Formula  System  Functional  Remark  Interaction energy at a separation of 0.2 Å [eV]  Interaction energy at a separation of 0.25 Å [eV]  Interaction energy at a separation of 0.3 Å [eV]  Interaction energy at a separation of 0.35 Å [eV]  Interaction energy at a separation of 0.4 Å [eV]  Interaction energy at a separation of 0.45 Å [eV]
isolated system of one neutral magnesium atom and one neutral strontium atom  lowest electronic state found, relative to the separate atoms  scalar-relativistic PBE0  not checked against measurements  8662.3  5407.0  3529.1  2408.9  1716.6  1268.4